crystal, space group, system, method, density of states within about 0.4 eV of the Fermi level [states/eV per atom]
LaCu2Zn2, I4/mmm, -, HSE12, 0.519
Sr2Au5Al5, Pmmm, "indium substitutional on aluminum (In_Al) (next to 3 Al and 5 Au), 1 in 10", r²SCAN-L, 0.374
Sc4Pd2CuGa, R-3m, -, r²SCAN+D3(BJ), 0.600
Pd5SnSi, P4/mmm, "neutral silicon monovacancy (V_Si), 28-atom cell", DFT-PBEsol, 0.429